DFT results

Calculations on O vacancy decorated with 2 F atoms near the amorphous SiO2/amorphous InGaZnO4 interface (a-InGaZnO4 side of interface 1, d = 0.8 Å) with DFT-HSE06 (remark: one site in one model; a lower structure may be missing; includes a wider rearrangement of the stack; not checked against measurements) yield a binding energy (positive if bound) relative to 2 separate atoms of interstitial F 3.8 Å into the amorphous SiO2, Fermi level at the VBM of amorphous InGaZnO4 of 3.21 eV.